Simulation summary

rev-vdW-DF2 predicts that Mo4Pt3Rh [Cmm2] has a density of electronic states g(E) within roughly 0.2 eV on either side of the Fermi level of 0.602 states/eV per atom.
LDA gives BaCa2Mg [P4/mmm, no. 123] a density of electronic states g(E) within roughly 0.2 eV on either side of the Fermi level of 1.341 states/eV per atom and a mean Fermi velocity ⟨v_F⟩ of 2.590 10⁵ m/s.
LDA gives NaIr3B [P6/mmm, no. 191] a density of electronic states g(E) within roughly 0.2 eV on either side of the Fermi level of 0.867 states/eV per atom.
LDA gives ScTiPt2 [P4/mmm] (on the lattice of ScTiNi2) a density of electronic states g(E) within roughly 0.2 eV on either side of the Fermi level of 1.019 states/eV per atom and a mean Fermi velocity ⟨v_F⟩ of 4.332 10⁵ m/s.
r2SCAN+SOC gives YTiN [P4/nmm] a density of electronic states g(E) within roughly 0.2 eV on either side of the Fermi level of 0.677 states/eV per atom.
PBEsol gives TaTi3Mo4 [Pmmm, no. 47] (remark: doubtful) a density of electronic states g(E) within roughly 0.2 eV on either side of the Fermi level of 1.462 states/eV per atom.
vdW-DF-cx predicts that RhPdCuAl [F-43m, no. 216] has a density of electronic states g(E) within roughly 0.2 eV on either side of the Fermi level of 0.280 states/eV per atom and a mean Fermi velocity ⟨v_F⟩ of 6.281 10⁵ m/s.
LDA gives Ge3Sn [R-3m] a density of electronic states g(E) within roughly 0.2 eV on either side of the Fermi level of 0.064 states/eV per atom.
r²SCAN gives VZrCN [P4/nmm, no. 129] a density of electronic states g(E) within roughly 0.2 eV on either side of the Fermi level of 0.431 states/eV per atom.
WC gives MoPtNi2 [I-4m2, no. 119] a density of electronic states g(E) within roughly 0.2 eV on either side of the Fermi level of 0.794 states/eV per atom and a mean Fermi velocity ⟨v_F⟩ of 3.028 10⁵ m/s.
HSE06 predicts that NiAu2In4 [R-3m, no. 166] has a density of electronic states g(E) within roughly 0.2 eV on either side of the Fermi level of 0.362 states/eV per atom.
PBEsol+SOC gives LaTeSe2O [P4/nmm] a density of electronic states g(E) within roughly 0.2 eV on either side of the Fermi level of 0.160 states/eV per atom.